Simulation summary

r2SCAN+U shifted to the HSE06 gap predicts that Li$_{3}$V$_{2}$O$_{2}$(PO$_{4}$)$_{2}$ (P$\bar{1}$) has a calculated onset above band gap of 0.36 eV, an onset of direct absorption at 10 per μm of 2.34 eV, a direct absorption at 589 nm of 0.00 per μm and an efficiency of an ideal solar cell 0.5 μm thick by direct absorption of 12.2 %.

r²SCAN gives La$_{10}$S$_{19}$ (P4$_{2}$/n) a volume of 23.7 Å³ per atom.

r2SCAN+rVV10 gives BaLa$_{5}$Se$_{6}$ (C2/m) a formation energy of -2.27 eV per atom.

r²SCAN predicts that tetragonal TiSnO$_{3}$ has a hole mass (in the ab plane) of 0.44 m_e and a hole mass (along c) of 1.2 m_e.